GGA-PBE gives trigonal PtCu$_{2}$ in P$\bar{3}$m1 (+1% biaxial strain in the (0001) plane) a DOS near E$_{F}$ (about ±0.2 eV) of 0.382 states/eV per atom, an average Fermi velocity of 7.930 10⁵ m/s, a strain energy E$_{s}$ of 2.703 meV atom⁻¹ and an average in-plane stress (tensile positive) of 3.140 GPa.

r2SCAN+rVV10 gives Zr3VC4 in Pm-3m a DOS near E$_{F}$ (about ±0.2 eV) of 0.323 states/eV per atom.

r²SCAN predicts that hexagonal Ta$_{2}$NbN$_{3}$ in P$\bar{6}$ has a DOS near E$_{F}$ (about ±0.2 eV) of 0.095 states/eV per atom.

WC gives monoclinic WMoN in P2/m a DOS near E$_{F}$ (about ±0.2 eV) of 0.549 states/eV per atom.

r²SCAN predicts that MnFe2Co in P2/m (-2% biaxial strain in the (001) plane) has a DOS near E$_{F}$ (about ±0.2 eV) of 0.648 states/eV per atom, an average Fermi velocity of 3.237 10⁵ m/s, an electron spin polarization in an energy window around E$_{F}$ of -33.98 % and a highest spin moment of any atom of 3.120 Bohr magnetons.

GGA-PBEsol predicts that orthorhombic AgSbS$_{2}$ in Pmmm (+2.4% biaxial strain in the (001) plane) has a DOS near E$_{F}$ (about ±0.2 eV) of 0.550 states/eV per atom, an average Fermi velocity of 5.128 10⁵ m/s, a strain energy E$_{s}$ of 4.771 meV atom⁻¹ and an average in-plane stress (tensile positive) of 1.336 GPa.

GGA-PBE gives trigonal NbMoS$_{3}$Se in P3m1 (+1% uniaxial strain along [1-100], other dimensions held) a DOS near E$_{F}$ (about ±0.2 eV) of 0.450 states/eV per atom.

GGA-PBEsol predicts that tetragonal Zr$_{2}$Ag in I4/mmm (at 1.5 GPa) has a DOS near E$_{F}$ (about ±0.2 eV) of 0.664 states/eV per atom, an average Fermi velocity of 4.115 10⁵ m/s, an intraband plasma frequency ω$_{p}$ (isotropic average) of 4.290 eV, a Drude plasma frequency for light polarized in the basal plane of 4.127 eV, a Drude ħω_p (c-axis component) of 4.597 eV and an orientation-averaged ρλ product of 13.33 10⁻¹⁶ Ω m².

GGA-PBEsol predicts that orthorhombic ordered NiGe$_{0.5}$Si$_{0.5}$ in Pmn2$_{1}$ (+1% biaxial strain in the (001) plane) has a DOS near E$_{F}$ (about ±0.2 eV) of 0.275 states/eV per atom and an average in-plane stress (tensile positive) of 2.483 GPa.

GGA-PBEsol gives L11 CoPt a DOS near E$_{F}$ (about ±0.2 eV) of 1.032 states/eV per atom, an average Fermi velocity of 4.035 10⁵ m/s, an electron spin polarization in an energy window around E$_{F}$ of -64.53 %, a highest spin moment of any atom of 1.853 Bohr magnetons and an E − E(CsCl-type) of -137.1 meV atom⁻¹. As measured, CoPt (CuAuI type, P4/mmm) has an ordered moment of 1.6 μB (for Co, ordered).

GGA-PBE predicts that tetragonal Mn$_{2}$ZnAl in P4/mmm has a DOS near E$_{F}$ (about ±0.2 eV) of 0.682 states/eV per atom, an average Fermi velocity of 3.718 10⁵ m/s, an electron spin polarization in an energy window around E$_{F}$ of -47.48 % and a highest spin moment of any atom of 2.548 Bohr magnetons.

WC predicts that orthorhombic TaTi$_{3}$Si$_{4}$ in Pmm2 (on the lattice of ZrTi3Si4) has a DOS near E$_{F}$ (about ±0.2 eV) of 0.631 states/eV per atom.

GGA-PBEsol predicts that orthorhombic MgCu$_{3}$O$_{4}$ in Amm2 has a DOS near E$_{F}$ (about ±0.2 eV) of 0.918 states/eV per atom, an electron spin polarization in an energy window around E$_{F}$ of -18.06 % and a highest spin moment of any atom of 0.277 Bohr magnetons.

GGA-PBEsol gives tetragonal AlCo in P4/nmm a DOS near E$_{F}$ (about ±0.2 eV) of 0.850 states/eV per atom, an average Fermi velocity of 2.668 10⁵ m/s, an electron spin polarization in an energy window around E$_{F}$ of -37.48 % and a highest spin moment of any atom of 1.050 Bohr magnetons.

LDA gives rhombohedral Bi in R-3m (remark: doubtful: the k-mesh, or the interpolation on it, may be too coarse) a DOS near E$_{F}$ (about ±0.2 eV) of 0.061 states/eV per atom.

r²SCAN predicts that 1H-CaAlSi (+1.5% biaxial strain in the (0001) plane, other dimensions held) has a DOS near E$_{F}$ (about ±0.2 eV) of 0.321 states/eV per atom, an average Fermi velocity of 6.916 10⁵ m/s, a strain energy E$_{s}$ of 6.239 meV atom⁻¹ and an average in-plane stress (tensile positive) of 3.044 GPa.